| formula | symmetry | system | experiment | theory | remark | surface energy [J/m²] |
|---|---|---|---|---|---|---|
| (110)-oriented MgPb surface | P4/mmm | 7.8 Å film | - | DFT-LDA | - | 0.56 |
| (11-20)-oriented Li2ZnSi3 surface | P3m1 | 8.1 Å film | - | PET-OMat-S (machine-learned potential) | - | 0.79 |
| (110)-oriented GaAs surface | - | 4.0 Å film | surface energy = 0.76 J/m² (single crystal, (110) face, double cantilever beam) | PBE+D3(BJ) | doubtful: it includes the strain energy of another functional's geometry | 0.67 |
| Ni2Cu | P-3m1 | (11-20) surface, 3.8 Å film | - | DFT (PBE) | - | 2.00 |
| (010)-oriented BGaAlP3 surface | Imm2 | 7.2 Å film | - | PBE+D3 | doubtful: it includes the strain energy of another functional's geometry | 1.03 |
| CdSiCS | P3m1 | (11-20) surface, 5.0 Å film | - | PET-OMAD-S (machine-learned potential) | - | 0.79 |
| (100)-oriented Ag2CoSn surface | P4/nmm | 6.1 Å film | - | PET-OMat-S (machine-learned potential) | - | 0.91 |
| (001)-oriented B20 MnSi surface | - | 9.0 Å film | - | DFT (PBEsol) | - | 2.45 |
| (110)-oriented BN surface | F-43m | 10.2 Å film | - | SevenNet-l3i5 (machine-learned potential) | - | 2.22 |
| (100)-oriented NaAg4Br5 surface | C2/m | 6.0 Å film | - | DFT (PBE) | - | 0.16 |
| (11-20)-oriented RuIr surface | P-6m2 | 9.6 Å film | - | DFT (PBEsol) | doubtful: it includes the strain energy of another functional's geometry | 3.82 |
| (010)-oriented W5Mo surface | Cmmm | 9.0 Å film | - | PET-OMAD-S (machine-learned potential) | - | 3.40 |
| (0001)-oriented hcp Co surface | - | 10.1 Å film | Co (β (HCP), P63/mmc): mean surface energy = 2.1 J/m² | WC | doubtful: it includes the strain energy of another functional's geometry | 2.50 |
| (100)-oriented MnFeNi2 surface | I-4m2 | 7.1 Å film | - | DFT (PBE) | - | 2.07 |
| (100)-oriented TaWN2 surface | Imm2 | 8.8 Å film | - | PET-MAD-S 1.6 (machine-learned potential) | - | 2.42 |
| Pd | Fm-3m | (001) surface, 17.6 Å film | Pd (fcc, Fm-3m): mean surface energy = 2.1 J/m² | EAM (force field) | - | 1.63 |